Simulation summary

| Compound | Symmetry | Method | Result |
|---|---|---|---|
| Sr3Ga2P4 | Pnnm, No. 58 | r2SCAN+rVV10 | K0 52 GPa |
| BaSr4In | P4/mmm, No. 123 | r²SCAN | elastic constant C11 31.2 GPa; elastic constant C12 1.5 GPa; elastic constant C13 8.2 GPa; elastic constant C33 30.9 GPa; elastic constant C44 11.6 GPa; elastic constant C66 6.8 GPa |
| Co2Ni3Pt | R-3m | r²SCAN | Co spin moment magnitude (with SOC) 2.07 μB; Ni spin moment magnitude (with SOC) 0.83 μB; Pt spin moment magnitude (with SOC) 0.35 μB; total spin magnetic moment with spin-orbit coupling 6.50 μB per formula unit |
| C12H8Cl2CoN4S2 | P-1, No. 2 | r2SCAN+rVV10 | V/N 12 Å³ per atom |
| Li2Co(CO3)2 | P21/c, No. 14 | HSE | calculated energy band gap 4.9 eV |
| SrMg2H6 | P4/mmm, No. 123 | r²SCAN | V/N 13 Å³ per atom |
| Zr3Pd4Bi4 | I-42m, No. 121 | r²SCAN | K/G 2.57; longitudinal wave velocity 3.99 km/s; shear wave velocity 2.02 km/s; Debye velocity 2.26 km/s; Debye temperature (ΘD) 232 K; minimum lattice thermal conductivity 0.53 W/mK |
| In2SiF6 | P-3m1, No. 164 | r²SCAN | V/N 15 Å³ per atom |